c-BN (001) contacted by ScNiGa₂
functional: DFT-r2SCAN
interfacial energy per unit area (γ_int): 3.14 J m⁻²